DFT results

- amorphous InGaZnO_x (In/Ga/Zn molar ratio 4/1/1), In atom (bonded to 5 O; 2.72 Å from the defect) at interstitial H (charge -1; as a hydroxyl; nearest metals In at 2.5 Å, Zn at 2.6 Å, In at 2.7 Å, In at 2.7 Å and In at 3.0 Å): r2SCAN (remark: not checked against measurements; a learned potential made the glass; it may ionize in a larger cell; metals trap two of the electrons, and in HSE06 such forms are almost never as stable as charge +1; without the cell's charged background, about 0.2 eV higher per unit of positive charge; with the core hole its sign may differ) ΔEB(In 1s, initial state) with respect to the pristine-film In average -0.07 eV, initial-state chemical shift of the In 1s XPS binding energy from the same atom's defect-free value 0.01 eV
- amorphous Ga-Zn-O with Ga:Zn = 2:1, Zn atom (neighbours O at 1.93, 1.94 and 2.03 Å; nearest metal Ga at 2.64 Å; 3.05 Å from the defect) at an O vacancy holding one H (charge 0; as H on metal; the missing O was bonded to 2 Ga and 1 Zn; nearest metals Ga at 1.9 Å, Ga at 2.0 Å, Zn at 2.1 Å, Ga at 2.6 Å and Zn at 3.1 Å): LAK on r²SCAN geometries (remark: not checked against measurements; a learned potential made the glass; the isotropic part lacks core polarization; this form is never the stable one in HSE06) zinc-67 isotropic hyperfine constant 172 MHz, smallest-magnitude principal component of the zinc-67 hyperfine interaction 160 MHz, intermediate-magnitude ⁶⁷Zn A-tensor principal component 164 MHz, ⁶⁷Zn hyperfine coupling Azz (largest-magnitude principal value) 192 MHz
- gas-phase dissociation SiMe3(CH2tBu)⁺ → SiMe2(CH2tBu)⁺ + CH3: ωB97M-V//ωB97X-D3(BJ) (remark: not checked against measurements) dissociation energy at 0 K 1.02 eV
- AlH2I dissociation into AlH2 and I on Al3Ti(110): non-spin-polarized r²SCAN+rVV10//rev-vdW-DF2 (remark: the same calculation in rev-vdW-DF2 missed its lab check; these minima needn't be the lowest) ΔE‡_fwd relative to the local minimum adjoining the TS on the reactant side 0.096 eV, reverse barrier from the local minimum just after the transition state 0.051 eV
- bond-breaking step SiH4* → SiH3* + H* on oxygen-precovered molybdenum (110), 8.0 O nm⁻², slab cell with a surface area of 1.12 nm²: harmonic transition-state theory on rev-vdW-DF2 (remark: this method missed its lab check on clean surfaces' barriers; the layer rearranges into a higher form than its reference, and a lower one may exist) decadic logarithm of the reactive sticking coefficient at 300 °C in the absence of blocking by the layer 0.0
- BCl3 adsorbed at the bare (0001) face of α-Al2O3, molecularly adsorbed at 0.73 per nm²: RPBE-D3//r²SCAN+rVV10 (remark: not checked against measurements; at best metastable, as a reacted form is lower in r2SCAN+rVV10; a bond of the surface opens) E_slab+ads − E_slab − E_ads,free -1.80 eV
- 4H-SiC, native silicon interstitial, 4H polytype, charge state 0, point group Cs: HSE06 at r²SCAN's lattice (remark: further local modes may be missing) shortest Si–C bond length at the defect 1.770 angstrom
- lanthanum-doped wurtzite Al0.67Sc0.33N (4.17% of cation sites), σ = 0, single SQS configuration, Al30Sc16La2N48: r2SCAN (remark: the same calculation in r2SCAN+rVV10 missed its lab check) optical dielectric constant normal to the c-axis 5.19, optical dielectric constant along the c-axis 5.36
- short-circuited RuO2(101)/ZnO(0001)/RuO2(101) capacitor with a wurtzite film and O-terminated electrodes, 8 cation planes thick, rutile RuO2 strained to fit the film, abrupt single-domain model: r²SCAN+rVV10 (remark: not checked against measurements; carriers spilled into the film in r2SCAN+rVV10, so barriers and fields reflect a pinned band edge, not the interface) out-of-plane electric field in the film (negative when opposite to the polarization) -7.2 MV/cm
- amorphous InGaZnO_x (In/Ga/Zn molar ratio 1/1/4), O atom (bonded to 1 Ga and 3 Zn; to 1 Ga and 2 Zn without the defect; 2.60 Å from the defect) at an O vacancy holding two H (charge 0; as two H on metals; the missing O was bonded to 2 Ga and 1 Zn; nearest metals Zn at 1.9 Å, Ga at 1.9 Å, Ga at 2.1 Å, Ga at 3.0 Å and Ga at 3.1 Å): r2SCAN (remark: not checked against measurements; a learned potential made the glass; includes a lasting rearrangement of the glass; with the core hole its sign may differ) ΔEB(O 1s, initial state) with respect to the pristine-film O average 0.12 eV, initial-state chemical shift of the O 1s XPS binding energy from the same atom's defect-free value 0.38 eV
- antiparallel vdW heterojunction of 1L SnS2 on 1L HfS2 during interlayer slip from AbC-AcB to AbC-BaC, bottom-up stacking notation, uppercase anions, strained into a commensurate 1×1 cell: LDA (remark: not checked against measurements) peak interlayer shear stress (out of AbC AcB stacking) 451 MPa
- [Ce(OH)3(H2O)3] in aqueous solution, octahedral coordination, spin doublet: B3LYP-D4/C-PCM with 12 explicit outer waters average Ce–OH bond length 2.345 angstrom, mean Ce–O(H2O) bond length 2.634 angstrom, number of hydrogen bonds donated to outer-sphere water molecules 7, count of accepted hydrogen bonds from outer-sphere water 6
- Mn on the Al site at the (101)[010] symmetric tilt grain boundary of θ-CuAl2, GB solute coverage = 1.08 atoms nm⁻²: r²SCAN + Landauer transport (remark: this method missed its lab check on pure metals' clean boundaries; a lower structure of the clean boundary exists; what a magnetic solute adds depends strongly on the functional; may not be converged) RA_↑ 1.38 fΩ m², spin-down specific resistance 1.51 fΩ m²
- bare W(110), Mo atom (bonded to 2 O and 2 Cl, and to 2 W of the surface) of intact adsorbed MoO2Cl2, coverage 0.88 per nm²: PBEsol ΔSCF on r²SCAN+rVV10 geometries (remark: its lab check passed, but had no case like this; partly dissociated, with a bond stretched by over 18%; its calibration, in a metal, may not carry over; at best metastable, as a reacted form is lower; less sure for a transition metal in a compound) Mo 3d5/2 binding energy (referenced to the Fermi level, calibrated to one measured line) 228.13 eV
- zinc blende GaAs [F-43m, #216], vacancy on the gallium sublattice, charge 0, spin 3/2, about C3v symmetry, nucleus: As with 4 Ga at 2.45 to 2.47 Å, 4.02 Å from the atom with the most spin, mean of 3 alike: HSE06 (remark: the isotropic part lacks core polarization; in a test radical the isotropic part was over 25% off the all-electron value) A_iso(⁷⁵As) 11.4 MHz, ⁷⁵As anisotropic HFCC (A∥ − A_iso)/2 5.30 MHz
- CoCp(CO)2 adsorbed on bare Si0.5Ge0.5(100), with buckled dimers (p(2×2)), molecularly adsorbed at 0.82 per nm²: r²SCAN+rVV10 (remark: this method missed its lab check; partly dissociated, with a bond stretched by over 18%; one random arrangement of the alloy) E_slab+ads − E_slab − E_ads,free -1.59 eV